1. Na2Ni(SeO4)2·2H2O in P-1: r²SCAN+U E_form -1.26 eV/atom
2. BrI₂La in P1̄, no spin: r²SCAN+rVV10 E_form -1.92 eV/atom
3. CLi₂O₃ in P4₂mc: r2SCAN meta-GGA E_form -1.99 eV/atom; vs experiment: CLi2O3 (C2/c): formation enthalpy = -290.64 kcal/mol (298.15 K)
4. Br₃Cl₃Mo₂ in Amm2: r²SCAN+U+rVV10 E_form -1.06 eV/atom